We ran HSE06 on H at an interstitial site complexed with an Al-for-Ti substitution (H<sub>i</sub>–Al<sub>Ti</sub>) in rutile TiO<sub>2</sub> in P4<sub>2</sub>/mnm, #136 (charge +1, spin 1/2, about C1 symmetry, nucleus: Al with 6 O at 1.87 to 1.96 Å, part of the defect, 1.94 Å from the atom with the most spin) and found that its quadrupole coupling eQVzz/h of ²⁷Al is -1.83 MHz, its field-gradient asymmetry η is 0.49, its net spin on the atom (in its Voronoi cell) is -0.006 electrons, its net s spin on the atom (in its PAW sphere) is -0.002 electrons, its net p spin on the atom (in its PAW sphere) is -0.004 electrons and its net d spin on the atom (in its PAW sphere) is -0.001 electrons.